With LDA, we obtain for Nᵢ× in gray antimony (Sb) (32-atom simulation cell, with respect to the elemental phases) (remark: doubtful: it includes the strain energy of another functional's geometry) an energy of formation of 1.64 eV.